Simulation summary

PET-OMat-S (machine-learned potential) gives Rb3KI4 [Cmmm] (remark: without LO-TO splitting) a highest Γ-point phonon frequency of 94 1/cm.

r2SCAN meta-GGA gives CsNa2SbSe3S [Cm] a mass density of 3.597 g/cm3, a mean nearest-neighbour (NN) spacing of 2.674 angstrom, an a-axis lattice constant of 9.105 angstrom, a length of lattice vector b of 10.88 angstrom, a lattice constant c of 6.940 angstrom and a β (conventional cell) of 130.1 deg.